We ran PBEsol on Ti4S7Te [R3m] and found that its shear modulus (VRH average) is 26.76 GPa, its polycrystalline Young's modulus (Hill) is 68.28 GPa, its single-crystal elastic constant C11 is 80.38 GPa, its single-crystal elastic constant C12 is 32.26 GPa, its single-crystal elastic constant C13 is 33.03 GPa and its single-crystal elastic constant C33 is 101.5 GPa. When cubic magnesium oxide (MgO) [Fm-3m] (+2.25% [111] uniaxial strain) is calculated with optPBE-vdW, the E_strain is 4.809 meV atom⁻¹ and the uniaxial normal stress (compression negative) is 7.462 GPa. When NaInGa2S4 [I4/m] is calculated with HISS (remark: doubtful: the cell and its end members may not have kept one structure), the ΔH_mix relative to InGaS2 (I4/mcm) and NaGaS2 (I4/mcm) is 91.03 meV atom⁻¹. When tetragonal Ir-Co-Ni compound Ir10CoNi [I4/mmm] is calculated with PBEsol, the magnetic moment per atom is 0.16 μ_B/atom. When triclinic Cl1 Hg1 I2 [P1] is calculated with PET-MAD-S 1.6+D3(BJ) (machine-learned potential), the V/N is 36.4 Å^3/atom. When tetragonal Al4 S2 Si1 Sn1 [I-4] is calculated with PET-OMat-S (machine-learned potential), the single-crystal elastic constant C44 is 37.19 GPa, the Poisson's ratio νH in the Hill approximation is 0.274, the longitudinal acoustic velocity (polycrystalline average) is 5.834 km s⁻¹, the vt (polycrystal) is 3.256 km s⁻¹ and the Debye temperature derived from elastic moduli is 376.0 K. We ran HSE06 on monoclinic barium platinum phosphide (Ba4PtP) [P2/m] (+1% equibiaxial strain in (010), other strain components zero) and found that its calculated bandgap energy is 0.00 eV. We ran LDA on monoclinic Ba2 O7 P2 [C2/m] and found that its CBM effective mass is 0.52 m₀. We ran MACE-MPA-0 (machine-learned potential) on trigonal tantalum vanadium nitride (TaVN) [P31m] and found that its ΔEf is -0.88 eV per atom. When rhombohedral barium gold arsenide (Ba2AuAs) [R3m] is calculated with r²SCAN (remark: without LO-TO splitting), the top zone-centre optical mode is 137 cm⁻¹. When tetragonal Hf-Pt-Zn-Cu compound HfPtZnCu [I-4m2] is calculated with PBEsol, the single-crystal elastic constant C13 is 150.0 GPa, the single-crystal elastic constant C33 is 224.8 GPa, the single-crystal elastic constant C44 is 58.67 GPa, the direction-averaged Drude plasma frequency is 4.252 eV, the intraband plasma frequency ωp (E ∥ ab) is 4.866 eV and the ωp ∥ c is 2.622 eV. We ran r²SCAN on FeB-type TiSi (ε_biax = -0.8% in the (100) plane) (remark: without LO-TO splitting) and found that its top zone-centre optical mode is 473 cm⁻¹. We ran GFN1-xTB (tight binding) on orthorhombic As1 B4 P2 Sb1 [Amm2] (at p = 5 GPa) and found that its V/N is 12.9 Å^3/atom. Measurements on TiNi3 (D024, P63/mmc) find a formation enthalpy of -140 kJ/mol. When gamma′-TiNi3 is calculated with SevenNet-0 (machine-learned potential), the ΔEf is -0.48 eV per atom. We ran LDA on trigonal Au-Al compound Au2Al3 [P-3m1] (same cell size and shape as Pt2Al3) and found that its calculated bandgap energy is 0.00 eV. When monoclinic Hg2 Pb4 S3 Se3 [C2/m] is calculated with HSE06, the V/N is 26.1 Å^3/atom.